First-principles data

gaseous AlMeEt, name: ethyl(methyl)aluminium by ωB97M-V without VV10//ωB97X-D3(BJ) -> magnitude of the dipole moment 0.32 D
Sc_Al defect 4.2 Å beneath the Al/Ni-terminated (110) surface of NiAl by rev-vdW-DF2 (remark: this method missed its lab check on pure metals) -> formation energy of substitutional Sc on the Al site (referenced to the elemental solids) 0.47 eV
zinc-blende GeSi, Na_Ge by r2SCAN -> nearest-neighbour Na–Si distance, charge state -1 2.71 Å, magnitude of the Na displacement from its lattice site for defect charge -1 1.23 Å, nearest-neighbour Na–Si distance, charge state -2 2.68 Å, magnitude of the Na displacement from its lattice site for defect charge -2 1.20 Å
freestanding (010)-oriented Hf0.5Zr0.5O2 thin film 6 cation layers thick, cut from the ferroelectric orthorhombic Pca2_1 phase, P along c, Hf and Zr ordered on alternate planes, 2 NH substituted for as many O per 27 Å² on each face by LDA on r2SCAN+rVV10 geometries (remark: not checked against measurements; sensitive to the arrangement of H) -> absolute value of the vacuum-level discontinuity across the film 0.00 eV
low-density a-InGaZnO4 containing one V_O, ρ = 5.53 g cm⁻³, model 1 (168 atoms/cell) by r2SCAN + transition-state theory (remark: a learned potential made the glass; not checked against measurements) -> Arrhenius Ea of defect diffusivity D, charge +2, 100–400 °C 1.37 eV, log10 of the diffusion pre-exponential factor D0 in cm²/s, charge state +2, 100 to 400 °C -2.0
isolated GaN(11-20) slab of 10 cation planes built from the P6_3mc wurtzite phase, HF uptake: 3 per 29 Å² per face by r2SCAN+rVV10 (remark: not checked against measurements; some molecules are loosely bound and turn easily; sensitive to the arrangement of H) -> relative change in interlayer spacing from the bulk value for cation layers 1 and 2 (layer 1 at the face with the higher vacuum level) 1.1 %, relative change in interlayer spacing from the bulk value for cation layers 2 and 3 (layer 1 at the face with the higher vacuum level) -0.3 %, relative change in interlayer spacing from the bulk value for cation layers 3 and 4 (layer 1 at the face with the higher vacuum level) -0.1 %, relative change in interlayer spacing from the bulk value for cation layers 4 and 5 (layer 1 at the face with the higher vacuum level) -0.4 %, relative change in interlayer spacing from the bulk value for cation layers 5 and 6 (layer 1 at the face with the higher vacuum level) 0.6 %, relative change in interlayer spacing from the bulk value for cation layers 6 and 7 (layer 1 at the face with the higher vacuum level) -1.6 %
Hacac adsorbed on Si-terminated IrSi(011) (axes b < a < c), Hacac: acetylacetone (enol) by optB88-vdW//rev-vdW-DF2 (remark: the same calculation in rev-vdW-DF2 missed its lab check) -> adsorption energy E_ads (negative = bound) -1.70 eV, energy of formation from CH4(g), H2O(g) and H2(g) 3.52 eV
polar orthorhombic (Pca21) HfO2 with Ce on 12.5% of the cation sites, with the dopants filling adjacent cation planes in turn, normal to the polar phase's c axis, stress-free, Hf28Ce4O64 cell, single domain, axis 1 the long one and 3 along the polarization as counted from fluorite by LDA (remark: not checked against measurements) -> elastic stiffness coefficient c11 (Voigt notation) 397 GPa, elastic stiffness coefficient c22 (Voigt notation) 408 GPa, elastic stiffness coefficient c33 (Voigt notation) 390 GPa, elastic stiffness coefficient c23 (Voigt notation) 146 GPa, elastic stiffness coefficient c13 (Voigt notation) 136 GPa, elastic stiffness coefficient c12 (Voigt notation) 170 GPa
the gas-phase ligand exchange Ru(EtCp)(dmpd) + AlH3 → RuH(EtCp) + AlH2(dmpd), dmpd: 2,4-dimethylpentadienyl by ωB97M-V//ωB97X-D3(BJ) (remark: not checked against measurements) -> enthalpy change of the reaction at 298 K 223.1 kJ mol⁻¹, reaction free energy ΔG at 100 °C and 1 bar 196.5 kJ mol⁻¹, reaction free energy ΔG at 200 °C and 1 bar 189.3 kJ mol⁻¹, reaction free energy ΔG at 300 °C and 1 bar 181.9 kJ mol⁻¹, reaction free energy ΔG at 400 °C and 1 bar 174.6 kJ mol⁻¹
CHCHCHCHC adsorbed on the Ir (211) facet by rev-vdW-DF2 (remark: this method missed its lab check) -> E_f (vs. CH4(g), H2(g)) 3.78 eV
4H-SiC in P63mc, As on Si's site next to a vacancy of Si, 4H polytype, charge -1, spin 1, on the quasi-cubic site of Si and the quasi-cubic site of Si, about C1 symmetry, nucleus: Si with 4 C at 1.84 to 1.90 Å, 1.84 Å from the atom with the most spin by HSE06 (remark: the isotropic part lacks core polarization) -> isotropic hyperfine constant a(²⁹Si) 14.8 MHz, anisotropic part b of the silicon-29 hyperfine interaction (where A∥ = a + 2b) -0.68 MHz
combined attack of HF(aq) and H3O⁺(aq) that cleaves the Si–N bond in silicon nitride modeled as the cluster Si(NH2)F2-NH2, associative route in 1 M pre-associated etchant with 3 extra explicit solvent waters by ωB97M-V/C-PCM//B3LYP-D4 (remark: this method missed its lab check; in ωB97M-V/SMD it lies below a neighboring minimum, so is no barrier from that side) -> free energy of TS1 (Si–F formation with H transfer) relative to the isolated reactants at 25 °C 8.9 kJ mol⁻¹, free energy of the hydrogen-transfer transition state TS2 with respect to the isolated reactants at 25 °C -66.7 kJ mol⁻¹, relative Gibbs energy of TS4 (hydrogen transfer, 25 °C, separated reactants taken as zero) -131.2 kJ mol⁻¹
amorphous SiO2 with 4.1 OH per nm², N atom (in C2H6NSn; bonded to 2 C and Sn) of the adsorbed product of the step O-H* + (O)2Sn(NMe2)2* → (O)3Sn(NMe2)* + HNMe2 (earlier: Sn(NMe2)4 binds at O-H and loses NMe2 as HNMe2, then the grafted group loses NMe2 as HNMe2 to another O-H), coverage 0.69 per nm² by r2SCAN ΔSCF on r2SCAN+rVV10 geometries (remark: not checked against measurements; one small patch, and a learned potential made the glass; the surface is metastable, as it has a lower form; the product may have lower forms) -> N 1s binding energy shift with respect to N bound to 2 C and one Sn in gas-phase TDMASn 0.97 eV, initial-state N 1s CLS (ref.: N bonded to 2 C and Sn in gas-phase Sn(NMe2)4) 1.49 eV, final-state (screening) part of the N 1s shift (relative to N bonded to 2 C and Sn in gaseous Sn(NMe2)4) -0.52 eV
gas-phase reaction InCl2(NiPr2) → InHCl2 + iPrN=CMe2 by PBE0-D3(BJ) -> absolute value of the TS imaginary frequency 906 cm^-1, TS C-H bond distance (cleaving bond) 1.583 Å, TS In-N bond distance (cleaving bond) 2.159 Å, forming In-H bond length in the transition state 1.898 Å
O impurity at the coincidence-matched Cu(111)/Ta(110) (bcc) heterointerface, A = 0.78 nm² per solute, coincidence lattice of 14:10 surface meshes, azimuthal rotation 10.2°, Ta strained by 3.1% and -2.7% by RPBE (remark: the same calculation in r2SCAN missed its lab check; an idealized interface, with no sites tried inside the Ta; the conductor would break within itself first) -> Rice-Wang strengthening energy per solute atom (positive = strengthening, negative = embrittling), solute remaining on the Ta surface -0.97 eV
Si-O bond breaking by HF(aq) in a cluster model of HSQ (SiH(OSiH3)2-OSiH3), associative pathway, 3 additional explicit waters, etchant concentration 1 mol/L by B3LYP-D4/C-PCM (remark: this method missed its lab check) -> Gibbs energy change at 25 °C on going from the structure at the foot of the ωB97M-V barrier to the one at its top 69.7 kJ mol⁻¹
hexagonal Al2Pt3Sr in P6/mmm, no. 191, r2SCAN lattice parameters and atomic positions by HSE06 -> ρλ along the a axis at constant λ 38.2 ×10⁻¹⁶ Ω m², resistivity–mean free path product for transport along c, constant-λ approximation 7.44 ×10⁻¹⁶ Ω m², ρ×λ figure of merit (constant mean free path, from the isotropic average of the conductivity tensor) 16.1 ×10⁻¹⁶ Ω m²
amorphous indium gallium zinc oxide with an atomic ratio of In:Ga:Zn = 4:2:3, Zn atom (bonded to 5 O; 3.75 Å from the defect) at interstitial H (charge -1; as H on metal; nearest metals In at 1.8 Å, Zn at 2.3 Å, In at 2.8 Å, Zn at 3.0 Å and Zn at 3.1 Å) by HSE06 on r2SCAN geometries (remark: such values missed their lab check; a learned potential made the glass; usually not the lowest form at this charge) -> ⁶⁷Zn C_Q -9.9 MHz
anatase TiO2:Ta,N (2 Ta replacing Ti, 2 N replacing O, 8-formula-unit cell), stress-free, lowest-energy arrangement identified by r2SCAN+rVV10 (remark: this method missed its lab check; these methods wrongly put other TiO2 phases below rutile) -> total energy with respect to the rutile phase -27.9 meV per formula unit
amorphous indium gallium zinc oxide with an atomic ratio of In:Ga:Zn = 1:4:1, O atom (of a hydroxyl; neighbours Ga at 1.85 Å (which has 4 O), In at 2.22 Å (6 O); H at 0.969 Å; 0.97 Å from the defect) at interstitial H (charge +1; as a hydroxyl; nearest metals Ga at 2.5 Å, In at 2.7 Å, Ga at 2.8 Å, In at 3.1 Å and Ga at 3.2 Å) by HSE06 ΔSCF on r2SCAN geometries (remark: a learned potential made the glass; without the cell's charged background, about 0.2 eV higher per unit of positive charge) -> XPS chemical shift ΔEb of the O 1s level relative to its mean in the defect-free film 1.63 eV
the gas-phase reaction AsH2(iBu) → AsH + isobutane by PBE0-D3(BJ) (remark: not checked against measurements) -> reaction enthalpy ΔHr at T = 298 K 124.1 kJ mol⁻¹, entropy of reaction at 298 K and 1 bar 136 J/(mol K)
the gas-phase protolysis NbCl5 + (CH3)3CNH2 → Nb((CH3)3CNH)Cl4 + HCl by ωB97X-D3(BJ) -> ΔS_rxn at 298 K and 1 bar -15.6 J/(mol K), ΔZPE_rxn -13.1 kJ mol⁻¹
H loss from SiH4* to give SiH3* and H* on the Si-terminated (111) facet of C54-type TiSi2 already carrying 8.8 Si adatoms per nm², simulation cell of 1.36 nm² in the surface plane by RPBE//rev-vdW-DF2 -> reverse activation energy relative to the separately adsorbed products 1.48 eV, saddle-point energy with respect to the gaseous reactant 1.11 eV
gas-phase reaction Si(NH2)2(NMe2)2 → Si(NH2)(NMe2)2 + NH2 by a collision-limit estimate on ωB97M(2)//PBE0-D3(BJ) (remark: not checked against measurements) -> upper-limit estimate of log10(k∞ / s⁻¹) at T = 200 °C -32.1, upper-limit estimate of log10(k∞ / s⁻¹) at T = 300 °C -23.0, upper-limit estimate of log10(k∞ / s⁻¹) at T = 400 °C -16.7
the gas-phase reaction As(OiPr)3 + NH3 → As(NH2)(OiPr)2 + iPrOH by PBE0-D3(BJ) (remark: not checked against measurements; the barrier from the reactants' complex may be much higher) -> one-step barrier height in enthalpy at 298 K with respect to the free reactants 89.6 kJ mol⁻¹, activation entropy ΔS‡ at 298 K and 1 bar, elementary step, referenced to the isolated reactants -157 J/(mol K)
reaction Ru(EtCp)(dmpd)* → Ru(CH3C(CH)CHC(CH2)CH3)(EtCp)* + H* on Ru(0001) precovered with 1.3 dmpd per nm², 1.59 nm² cell, dmpd: 2,4-dimethylpentadienyl by harmonic transition-state theory on RPBE//rev-vdW-DF2 (remark: any barrier to entering the layer is left out; may be too fast, as any rise to the separated fragments isn't counted) -> decadic logarithm of the reactive sticking coefficient at 300 °C in the absence of blocking by the layer -27.3
reaction in which solvent water hydrolyzes the Zr–N bond of a ZrF3-NHZr(OH)3 cluster mimicking an oxidized zirconium nitride surface, microsolvated by 3 additional waters, hydrolysis in pure water by LC-ωPBE-D3(BJ)/SMD//B3LYP-D4 (remark: this method missed its lab check; the change with temperature is unreliable; the metal has fewer neighbors than in many solids, so may react far more easily than its film; the metal may hold too few waters; ωB97M-V's barriers on metals are below measured ones; forms with a further bridge, which can be much lower, were left out) -> log10 of the Eyring rate constant per bond (s⁻¹) in pure water at 80 °C 1.2, log10 of the Eyring rate constant per bond (s⁻¹) in pure water at 160 °C 3.4
gaseous GaCl(NH2), name: amidochlorogallium by ωB97M-V without VV10//ωB97X-D3(BJ) (remark: not checked against measurements) -> mean static electronic polarisability 8.48 Å^3
aqueous conversion of [Zr(NO2)(OH)3(H2O)2] (distorted octahedral, singlet, ligand bound by 1 O) to [Zr(NO2)(OH)3(H2O)] (octahedral, singlet, ligand bound by 2 O), balanced by liquid water; ligand, in any protonation state: nitrite by r2SCAN-D4/SMD//B3LYP-D4 with no outer waters (remark: not checked against measurements) -> ΔG°(25 °C) 1.9 kJ mol⁻¹
CH3C(CH2)N adsorbed on the NiSi (010) facet terminated by nickel and silicon (b axis shortest, c axis longest) by rev-vdW-DF2 -> shortest adsorbate-to-substrate C–Si bond distance 2.00 Å, shortest adsorbate-to-substrate N–Si bond distance 1.84 Å, r(C–H) within the adsorbate 1.10 Å, longest C-C bond length in the adsorbate 1.50 Å, r(C–N) within the adsorbate 1.32 Å
oxygen interstitial in an amorphous SiO2 capacitor stack with TiN(001) electrodes and 1.7 additional O atoms per nm², at interface 1, 6.3 Å from the electrode's outer plane, in amorphous SiO2, 8.6×10¹³ per cm² by HSE06 (remark: one site in one model) -> charge state adopted at the electrode's Fermi energy -1 e, Bader charge transfer from defect to electrode, in electrons gained by the electrode -0.50, shortest bond length of the O atom, to Si 1.67 Å, oxygen Bader charge -0.89 e
non-crystalline Si3N4 with 4.3 surface NH2 and 4.3 surface NH per square nanometer, reaction Ru(tmm)(CO)3 → Ru(tmm)(CO)2* + CO (Ru(tmm)(CO)3 = tricarbonyl(trimethylenemethane)ruthenium) at a full inhibitor layer of methanesulfonic acid (bound by MeSO3H + NH2* → CH3SO3* + NH3; 3.4 per nm²), supercell area 1.16 nm², p_gas = 10 Pa by transition-state theory on r2SCAN+rVV10 (remark: not checked against measurements; from a constrained structure, not a true saddle; its edge-sharing tetrahedra may be unusually reactive; one patch of a glass that a learned potential made; the final products' energy is unknown; the slab has a lower form; with estimated vibrations) -> log10(net TOF / s⁻¹) at 150 °C, without competing reactions -39.5, log10(net TOF / s⁻¹) at 250 °C, without competing reactions -32.0, log10(net TOF / s⁻¹) at 350 °C, without competing reactions -26.8